hybrid DFT (HSE06) predicts that AcFeO6Br (P312) (on the lattice of AcFeO6I) (remark: doubtful) has a largest spin moment on one atom of 2.050 μB.
DFT (LDA) gives K2FeSe2 (Ibam) a largest spin moment on one atom of 3.167 μB.
AM05 predicts that Mn2RhSe4 (C2/m) (spins parallel) has a largest spin moment on one atom of 3.275 μB.
DFT (r2SCAN) gives K2BaMnV2O8 (P-3m1) (-1% (11-20) biaxial strain) a largest spin moment on one atom of 4.444 μB, an energy relative to the unstrained cell of 1.621 meV/atom and a mean in-plane stress, positive in tension of -1.579 GPa.
LAK predicts that Ni2SSe (P-4m2) (on the lattice of Pt2SSe) (remark: doubtful) has a largest spin moment on one atom of 0.808 μB.
WC gives InFeGaF6 (C2) (90° magnetic spiral) a largest spin moment on one atom of 3.634 μB and an energy relative to the parallel start of 0.618 meV per Fe atom.
DFT-PBEsol gives SrCo3V4O12 (Im-3) (same cell size and shape as CaCo3V4O12) a largest spin moment on one atom of 1.355 μB.
hybrid DFT (HSE06) gives MnSnGe (I4mm) a largest spin moment on one atom of 3.885 μB.